Simulation summary

Compound & Symmetry & System & Method & Remark & Result \\
\hline
Cu (111), bare & - & reaction Ru(dmbd)(CO)3 → Ru(dmbd)(CO)2* + CO* (Ru(dmbd)(CO)3 = tricarbonyl(2,3-dimethylbutadiene)ruthenium) at a full inhibitor layer of 3-hexyne (bound by hexyne → C6H9* + ½ H2; 2.7 per nm²), less one molecule per cell,, cell footprint 1.48 nm² & r2SCAN+rVV10 & the inhibitors move aside, over an unknown barrier & reacting Ru···C separation at the transition state 2.39 Å; reacting Ru···Cu separation at the transition state 2.68 Å; reacting C···Cu separation at the transition state 1.91 Å \\
RhSi & Pnma & - & PBEsol on rescaled r2SCAN geometries & - & Fermi-level density of states D(E$_F$) of the bulk crystal 0.284 states/(eV atom) \\
non-crystalline InGaZnO$_4$ & - & O atom (bonded to 1 In, 2 Ga and 1 Zn at 1.83 to 2.31 Å), sample 8, generated by quenching, no defect introduced & LAK on r2SCAN geometries & such values missed their lab check; a learned potential made the glass & ¹⁷O C_Q -1.80 MHz \\
bare, unpassivated (101) surface of the anatase polymorph of TiO$_2$ & - & Cl atom (in Cl3MoO; bonded to Mo, and to Ti of the surface) of reacted MoOCl4 (split into Cl3MoO (on O and Ti) and Cl (on Ti)), θ = 0.86 nm⁻² & HSE06 ΔSCF on r2SCAN+rVV10 geometries & its lab check passed, but had no case like this; other products may be lower & Cl 2p3/2 core-level binding energy (CLBE, from the surface's pre-adsorption vacuum level, aligned to one measured peak) 204.08 eV \\
zincite (ZnO) & - & Zn-site Ru, charge-state-specific ground-state geometry & HSEsol & not checked against measurements & lowest eigenvalue of the elastic dipole tensor in charge state 0 (positive for lattice expansion) 5.0 eV; median of the three elastic dipole tensor eigenvalues for the defect with charge 0 (positive when the crystal tends to expand) 5.4 eV; largest principal value of the elastic dipole tensor in charge state 0 (positive for lattice expansion) 7.5 eV \\
the aqueous cleavage of the Si-Ge bond of SiH(GeH3)2-GeH3 (a cluster model of SiGe) by OH⁻ & - & 3 further explicit waters, etchant at 1 mol/L, associative path & r2SCAN-D4/SMD//B3LYP-D4 & this method missed its lab check & complexation free energy at 25 °C (reactant complex minus separated reactants) 32.8 kJ/mol; ΔG‡(TS1) vs. separated reactants (Si–O formation, 25 °C) 55.2 kJ/mol; Gibbs free energy of the first intermediate (adduct) relative to the separated reactants at 25 °C 31.6 kJ/mol; ΔG of the second intermediate vs. separated reactants (bond broken, new group bound to the center, 25 °C) 27.4 kJ/mol; Gibbs free energy change at 25 °C from the isolated reactants to the third transition state (transfer of hydrogen) 20.1 kJ/mol; ΔG of the product complex vs. separated reactants (25 °C) -40.3 kJ/mol \\
gaseous P(NCO)3⁺ & - & doublet, cation of: tris(isocyanato)phosphine & ωB97X-D3(BJ) & - & Hirshfeld charge of the phosphorus atom 0.62 e; Hirshfeld charge on each isocyanato ligand 0.13 e; net Hirshfeld spin population at the P site 0.55; Hirshfeld spin population on each isocyanato ligand 0.15 \\
6-atom Mo nucleus on an Al(111) substrate & - & - & r2SCAN+rVV10 & this method missed its lab check; reactions weren't searched for, so a lower one may exist & ΔE (surface-bond-breaking vs lowest-energy intact configuration) -6.08 eV \\